ordered Na0.5Li0.5Ta0.5Nb0.5O3 (R3, rhombohedral); optB86b-vdW (remark: doubtful: it includes the strain energy of another functional's geometry); formation energy: -2.79 eV per atom
PtGeSe2 (P4mm, tetragonal); r2SCAN+rVV10 (remark: doubtful: it includes the strain energy of another functional's geometry); formation energy: 0.01 eV per atom
ordered Ta0.5Nb0.5W (C2/m, monoclinic), C2/m site ordering, fraction of unlike pairs = 67%; PET-OMAD-S (machine-learned potential); formation energy: -0.03 eV per atom
ZnMg4Sb (R-3m, rhombohedral); DFT-PBEsol; formation energy: -0.15 eV per atom
HoNiAs2 (P4/nmm); DFT-PBE; formation energy: -0.87 eV per atom
ordered In0.5Al0.5As0.5Sb0.5 (R3m, rhombohedral); DFT-PBEsol; formation energy: -0.18 eV per atom
Fe3PtNi4 (P4/mmm); DFT-PBEsol; formation energy: -0.09 eV per atom
boron phosphate (I222, orthorhombic); PBE+D3(BJ); formation energy: -2.03 eV per atom
FeK3Cs3O4 (P6_3mc, hexagonal); PBE+U; formation energy: -1.29 eV per atom
BiInGa2O6 (R-3), R-3 order with 0% unlike pairs; PBE+D3 (remark: doubtful: it relaxed to a cell whose proportions differ from the given one's by over 8%); formation energy: -1.57 eV per atom
BiSb3Zr4O14 (R-3m, rhombohedral); PW91 (remark: doubtful: it includes the strain energy of another functional's geometry); formation energy: -2.33 eV per atom
ZrNb2TaSi8 (C222); DFT-r2SCAN; formation energy: -0.48 eV per atom
Pb3Si7 (R3m, rhombohedral); revTPSS (remark: doubtful: it includes the strain energy of another functional's geometry); formation energy: 0.45 eV per atom
rhombohedral AlBiO3; DFT-PBEsol; formation energy: -2.21 eV per atom
lutetium tantalate (P-4m2, tetragonal); DFT-r2SCAN (remark: doubtful: it includes the strain energy of another functional's geometry); formation energy: -3.45 eV per atom
ordered Sn0.125Ge0.875S (Cm, monoclinic); r2SCAN+rVV10; formation energy: -0.36 eV per atom
Y3In2N5 (R-3m); DFT-PBE; formation energy: -0.89 eV per atom
SnAuCu6 (P4/mmm, tetragonal); DFT-PBE; formation energy: 0.00 eV per atom
Ga6SrNa (P4/mmm, tetragonal); MACE-MPA-0 (machine-learned potential); formation energy: -0.13 eV per atom
ordered W0.5Mo0.5SSe, isolated sheet; DFT-PBE; formation energy: -0.74 eV per atom
ordered Sc0.5Al0.5N (P3m1, trigonal); DFT (LDA) (remark: doubtful: it includes the strain energy of another functional's geometry); formation energy: -1.83 eV per atom
InAgRe2 (P4/mmm, tetragonal); DFT-PBEsol; formation energy: 0.86 eV per atom
LaGa3B4O12 (R32); DFT-PBE; formation energy: -2.35 eV per atom
ScSb3Se4Te2 (R3m); PBE+D3(BJ); formation energy: -0.57 eV per atom